Compound  Space group  Case  Theory  Density of states within about 0.4 eV of the Fermi level [states/eV per atom]
Rh2MoZr3  P4/mmm  titanium substituting for zirconium (14-fold site), sublattice concentration 1/12  HSE06  0.478